| Compound | Symmetry | Case | Method | DOS within ~0.4 eV of E$_{F}$ [states/eV per atom] |
|---|---|---|---|---|
| ZrCuSn | P31m, trigonal | - | GAM | 0.492 |
| La3Rh9P2 | P-3m1 | neutral Rh-on-P antisite, 28-atom cell | HSE06 | 0.639 |